Calculated properties

| formula | space group | case | theory | remark | result |
|---|---|---|---|---|---|
| BaAuGe$_2$ | Cmcm, #63 | - | DFT-r2SCAN | - | density of states within about 0.2 eV of the Fermi energy 0.394 states/eV per atom |
| V$_8$Au (100) | I4/mmm, #139 | film 17.7 angstroms in thickness | DFT-r2SCAN | doubtful: a missing or small moment may come from starting with too little spin, or none | density of states within about 0.2 eV of the Fermi energy 1.132 states/eV per atom |
| Ir2Rh | I4/mmm | (100) surface, 4.0 Å film | DFT-PBEsol | doubtful | density of states within about 0.2 eV of the Fermi energy 1.892 states/eV per atom |
| CoFe (110) | Pm$\bar{3}$m, #221 | film 5.9 angstroms in thickness | DFT-HSE06 | - | density of states within about 0.2 eV of the Fermi energy 0.154 states/eV per atom; near-E$_F$ spin polarization 16.43 %; maximum local spin moment 3.348 Bohr magnetons |
| Ba$_3$Sr$_3$Mg$_2$ | Immm, #71 | - | DFT-HSE06 | - | density of states within about 0.2 eV of the Fermi energy 0.926 states/eV per atom |
| NbAu$_4$Ag (110) | P4/mmm, #123 | film 4.1 angstroms in thickness | DFT-r2SCAN | doubtful | density of states within about 0.2 eV of the Fermi energy 0.343 states/eV per atom |
| Co5CuGa4 | P4/mmm | (110) surface, 6.0 Å film | DFT-HSE06 | - | density of states within about 0.2 eV of the Fermi energy 0.200 states/eV per atom; near-E$_F$ spin polarization 20.61 %; maximum local spin moment 1.823 Bohr magnetons |
| SrLa$_2$Ag (110) | P4mm, #99 | film 5.3 angstroms in thickness | v2-sregTM | - | density of states within about 0.2 eV of the Fermi energy 1.137 states/eV per atom |
| CaMgAu$_2$ (11$\bar{2}$0) | R$\bar{3}$m, #166 | film 9.3 angstroms in thickness | DFT-HSE06 | - | density of states within about 0.2 eV of the Fermi energy 0.368 states/eV per atom |
| UAs | Pm-3m | (110) surface, 12.2 Å film | r²SCAN+SOC | - | density of states within about 0.2 eV of the Fermi energy 0.876 states/eV per atom; maximum local spin moment 2.709 Bohr magnetons; maximum absolute local orbital moment 1.202 Bohr magnetons |
| MgLaPd$_2$Zn (100) | I$\bar{4}$m2, #119 | film 4.0 angstroms in thickness | DFT-PBEsol | doubtful | density of states within about 0.2 eV of the Fermi energy 0.540 states/eV per atom |
| SrSb$_2$ (110) | P2$_1$/m, #11 | film 9.5 angstroms in thickness | DFT-r2SCAN | - | density of states within about 0.2 eV of the Fermi energy 0.455 states/eV per atom |
| Ti$_2$NbAl$_5$ | I4/mmm, #139 | - | BEEF-vdW | - | density of states within about 0.2 eV of the Fermi energy 0.627 states/eV per atom |
| Y$_6$In$_5$Ga (010) | Cmmm, #65 | film 15.6 angstroms in thickness | DFT-r2SCAN | - | density of states within about 0.2 eV of the Fermi energy 0.634 states/eV per atom |
| InAuCuBi (11$\bar{2}$0) | P3m1, #156 | film 4.3 angstroms in thickness | MS-PBEl | doubtful | density of states within about 0.2 eV of the Fermi energy 0.575 states/eV per atom |
| Au$_2$SnSb | R3m, #160 | - | DFT-PBEsol | - | density of states within about 0.2 eV of the Fermi energy 0.447 states/eV per atom; Fermi velocity averaged over the Fermi surface 9.546 10⁵ m/s |
| Hf$_2$N (001) | Pnnm, #58 | film 6.4 angstroms in thickness | DFT-r2SCAN | - | density of states within about 0.2 eV of the Fermi energy 0.753 states/eV per atom |
| TiAgAl$_2$ (110) | P4mm, #99 | film 8.4 angstroms in thickness | DFT-HSE06 | - | density of states within about 0.2 eV of the Fermi energy 0.415 states/eV per atom |
| Sc$_2$SnN (11$\bar{2}$0) | P6$_3$/mmc, #194 | film 8.2 angstroms in thickness | MS-B86bl | - | density of states within about 0.2 eV of the Fermi energy 0.593 states/eV per atom |
| SnGe | Pmma, #51 | - | rSCAN | - | density of states within about 0.2 eV of the Fermi energy 0.062 states/eV per atom |
| Nb$_2$Si (101) | I4/mcm, #140 | film 7.8 angstroms in thickness | DFT (LDA) | - | density of states within about 0.2 eV of the Fermi energy 0.921 states/eV per atom |
| Zr2Ge | - | (101) film, about 10 Å thick, with Fe for the outermost Ge | AM05 | - | density of states within about 0.2 eV of the Fermi energy 0.943 states/eV per atom |
| Ti6N2O | P-31m | (10-10) surface, 13.4 Å film | DFT-r2SCAN | - | density of states within about 0.2 eV of the Fermi energy 0.628 states/eV per atom |
| AuBi (110) | Fm$\bar{3}$m, #225 | film 6.2 angstroms in thickness | DFT-PBEsol | doubtful | density of states within about 0.2 eV of the Fermi energy 0.403 states/eV per atom |